| Compound | System | Method | Remark | Gas-phase electronic part of the Gibbs energy barrier at 25 °C [kJ/mol] | Continuum solvation part of the Gibbs energy barrier at 25 °C [kJ/mol] | Zero-point part of the Gibbs energy barrier at 25 °C [kJ/mol] | Thermal enthalpy part of the Gibbs energy barrier at 25 °C [kJ/mol] | Entropic (-TΔS) part of the Gibbs energy barrier at 25 °C [kJ/mol] |
|---|---|---|---|---|---|---|---|---|
| HF attack on Si(OH)3-Cl with Si–Cl cleavage in water | direct mechanism with no adduct intermediate, 3 additional explicit waters, etchant concentration 1 mol/L | ωB97M-V/SMD//B3LYP-D4 | this method missed its lab check | 4.0 | -7.6 | 2.2 | 0.7 | 46.9 |
| aqueous cleavage of the Si-N bond of Si(NH2)2F-NHSiH3 (a cluster model of silicon nitride) by water (helped by acetic acid) | 3 additional explicit H₂O, etchant at 1 mol L⁻¹, associative reaction path | ωB97M-V/SMD//B3LYP-D4 | this method missed its lab check; probably overstates the barrier, as another protonated group would leave first; ωB97M-V's Si-N barriers are far below those from measured etch rates | 70.7 | -20.5 | -16.7 | 1.1 | -0.5 |